Simulation summary

[DFT (r2SCAN)] an O vacancy with added H near the interface of amorphous ZrO2 on amorphous Al2O3, 0.6 Å into the amorphous ZrO2 from interface 1 (remark: one site in one model; a lower structure may be missing; the passivant doesn't stay bonded at the defect; a nearby site is lower; a lower state of another sort isn't counted; includes a wider rearrangement of the stack; its depth differs with its charge; not checked against measurements): binding energy relative to interstitial H 5.8 Å into amorphous ZrO2, bound positive, Fermi level at the amorphous ZrO2 valence band edge = -0.80 eV, Eb(H) referenced to H interstitial 5.8 Å inside a-ZrO2, bound > 0, EF = midgap of a-ZrO2 = -0.80 eV